bare (0001) β-Si3N4, C atom (in C3H7O; bonded to 3 H and C; C-C 1.52 Å) of reacted iPrOH (split into C3H7O (on Si) and H (on N)), coverage 0.67 per nm² by r2SCAN+rVV10 (remark: the surface is metastable, as it has a lower form; other products may be lower) -> C–H bond length 1.09 angstrom, height above the topmost non-hydrogen atom of the adsorbate-free surface 3.5 angstrom
In transport along the coincidence interface of Ir(111) with SiO2(0001) (α-quartz, O-terminated), matched at 13:4 surface cells, rotated by 13.9°, SiO2 strained by -0.4% and -0.4% by PBEsol (remark: the same calculation in r2SCAN missed its lab check; an idealized interface) -> migration barrier of the In_Ir–V_Ir complex in the [-101] direction 2.73 eV, migration barrier of the In_Ir–V_Ir complex in the [1-21] direction 2.73 eV
TaC(001)/m-HfO2(001)/TaC(001) stack, C atom (bonded to 6 Ta at 2.18 to 2.24 Å; 3.1 Å from the defect's centre; 2.2 Å into the electrode from the electrode's outer plane) at a C vacancy (4.4 Å into the electrode from the electrode's outer plane) in a stack by LAK ΔSCF on r2SCAN geometries (remark: atoms' shifts narrowly missed their lab check; one small model of the interface; the stack has a lower, rebuilt form) -> C 1s core-level shift (CLS) referenced to the same atom in the defect-free cell 0.16 eV
bare Cu(111), C atom (in a molecule with no bond to the surface; bonded to 3 H and C; one of 3 alike) of intact adsorbed NEt3, coverage 1.14 per nm² by PBEsol ΔSCF on r2SCAN+rVV10 geometries (remark: its lab check passed, but had no case like this; the hole is probably overscreened in this small cell; a charge-transfer final state, so the main line may lie higher) -> binding energy of the C 1s photoemission line (zero at the Fermi level, calibrated using one measured line) 284.87 eV
Langmuir–Hinshelwood step HCOOH* + Cl* → HCOO* + HCl* on the (321) surface of Mo precovered with 7.2 Cl per nm², 1.11 nm² cell by RPBE//rev-vdW-DF2 (remark: not checked against measurements; the layer rearranges into a higher form than its reference, and a lower one may exist) -> reaction energy at infinite separation of the adsorbed species 0.62 eV
tetragonal germanium(IV) oxide, pair made of O-site N and O-site N, charge 0, spin 1, about C2h symmetry, nucleus: Ge with 5 O at 1.88 to 1.89 Å and 1 N at 1.94 Å, 1.94 Å from the atom with the most spin, mean of 2 alike by DD-PBE0 on HSE06 geometries (remark: the isotropic part lacks core polarization) -> isotropic ⁷³Ge hyperfine constant 7.44 MHz, ⁷³Ge axial hyperfine parameter b (defined by A∥ = a + 2b) 0.22 MHz
zinc-blende boron nitride, pair made of N-site C and B-site Mg, in its lowest form at each charge by DD-r2SCAN (remark: not checked against measurements) -> P_min (q = +1, E_F at VBM), lowest principal value of the elastic dipole tensor P_ij (P > 0 for expansion) 18.0 eV, intermediate principal value of the elastic dipole tensor (positive = expansive) for charge state +1, Fermi level at the VBM 29.3 eV, highest principal component of the elastic dipole tensor, P_max (charge state +1, Fermi level at the valence band maximum, positive for expansion of the host) 43.0 eV
rhombohedral perovskite lanthanum aluminium oxide, O vacancy, net spin 1 μB at charge +1 and 0 μB at charge 0 by HISS (remark: such values missed their lab check) -> vertical emission energy for radiative electron capture at charge state +1 0.50 eV, vertical photoionisation energy for electron release from charge state 0 2.70 eV, classical (Franck-Condon) emission energy for radiative hole capture at charge 0 3.46 eV, Franck-Condon photoionization energy for hole release from charge +1 5.66 eV
Mg segregant at the Ti-terminated Ru(0001)/TiN(111) coincidence interface, one solute atom per 1.01 nm², matched at 16:13 surface cells, rotated by 13.9°, TiN strained by 0.3% and 0.3% by r2SCAN (remark: this method missed its lab check; an idealized interface, with no sites tried inside the TiN; the conductor would break within itself first) -> change in Griffith work of interfacial separation per solute atom (Rice-Wang, negative if embrittling), solute on the TiN fracture surface -0.69 eV, solute-induced change in the work of separation per unit area, with the solute left on the TiN fracture surface -0.11 J/m2
bare Pt(111), ordered monolayer of the phosphonic acid C18H39O3P (R-PO(OH)2 → RPO3* + H2, R = octadecyl), 3.75 molecules per nm², 1 per cell by rev-vdW-DF2 (remark: this kind of calculation missed its lab check; such tilts were far too large) -> chain tilt angle from the surface normal 48 deg
the reaction Hf(CH3)2* → Hf(CH3)* + CH3* on Hf/N-terminated HfN(100) by rev-vdW-DF2 (remark: this method missed its lab check) -> activation energy from the adsorbed reactant 1.33 eV
cuprite (red copper oxide), O-site Cl, net spin 0 μB at charge +1 and 1 μB at charge 0 by DD-r2SCAN (remark: it has rearranged away from the named sites; one charge is never the lowest (negative U)) -> ΔQ (+1/0) 17.31 amu^½ Å, largest atom displacement on changing charge state, +1/0 1.16 angstrom